Calculated properties

SnBa$_{2}$GeO$_{6}$ (Pnma) / r²SCAN / net magnetization: 0.0 Bohr magnetons per atom
VCr$_{6}$MnTe$_{12}$ (P312) / r²SCAN / net magnetization: 1.2 Bohr magnetons per atom
Be$_{23}$Si$_{5}$N$_{22}$ (Pm) / r²SCAN / net magnetization: 0.0 Bohr magnetons per atom
CuO (C2/c) / r2SCANh / net magnetization: 0.0 Bohr magnetons per atom
TiPtYTe$_{5}$ (Cmc2$_{1}$) / r2SCAN+rVV10 / net magnetization: 0.0 Bohr magnetons per atom
BiMo$_{3}$ (C2/m) / r2SCAN+rVV10 / net magnetization: 0.0 Bohr magnetons per atom
RaRbAs (F$\bar{4}$3m) / r²SCAN / net magnetization: 0.0 Bohr magnetons per atom
Bi2NbO5 (P2/m) / r2SCAN+rVV10 / net magnetization: 0.0 Bohr magnetons per atom
KC$_{12}$PF$_{6}$ (P$\bar{1}$) / r2SCAN+rVV10 / net magnetization: 0.0 Bohr magnetons per atom
BiCuC$_{2}$O$_{6}$ (P3$_{1}$21) / r2SCAN+rVV10 / net magnetization: 0.0 Bohr magnetons per atom
Ru$_{3}$TiB$_{2}$ (Pm) / r²SCAN / net magnetization: 0.1 Bohr magnetons per atom
Be$_{2}$GeON$_{2}$ (P6$_{3}$mc) / r²SCAN / net magnetization: 0.0 Bohr magnetons per atom
Fe$_{2}$NbHf$_{3}$ (Fd$\bar{3}$m) / r²SCAN / net magnetization: 0.0 Bohr magnetons per atom
SnSrNa$_{2}$ (Pmmn) / r²SCAN / net magnetization: 0.0 Bohr magnetons per atom
orpiment (As$_{2}$S$_{3}$) / r2SCAN+rVV10 / net magnetization: 0.0 Bohr magnetons per atom
HgTa2O6 (Pbcn) / r²SCAN / net magnetization: 0.0 Bohr magnetons per atom
B$_{2}$As (Fddd) / r2SCAN+rVV10 / net magnetization: 0.0 Bohr magnetons per atom
YAu3O6 (P-1) / r²SCAN (remark: the magnetic order is undecided) / net magnetization: 0.0 Bohr magnetons per atom
Al$_{3}$BiTe$_{6}$ (P1) / r2SCAN+rVV10 / net magnetization: 0.0 Bohr magnetons per atom
VSeF2 (P21) / r2SCAN+U+rVV10 (remark: the magnetic order is undecided) / net magnetization: 0.0 Bohr magnetons per atom
FeZn$_{3}$O$_{4}$ (P1) / r2SCAN+U / net magnetization: 0.0 Bohr magnetons per atom
Mn$_{2}$ZnNa$_{8}$O$_{3}$F$_{8}$ (Cm) / r2SCAN+U / net magnetization: 0.0 Bohr magnetons per atom
Ta$_{5}$C$_{3}$ (P6$_{3}$/mmc) / r²SCAN / net magnetization: 0.0 Bohr magnetons per atom
SiSeF8 (P1) / r2SCAN+rVV10 / net magnetization: 0.0 Bohr magnetons per atom